| compound | symmetry | functional | result |
|---|---|---|---|
| Cs2Li2GeO4 | P-1 | r2SCAN meta-GGA | net moment 0.00 μB/atom |
| In11S16 | P-4m2 | r2SCAN+rVV10 | plasma frequency along a 2.10 eV; plasma frequency along b 2.10 eV; plasma frequency along c 1.85 eV; highest plasma frequency of any direction 2.10 eV |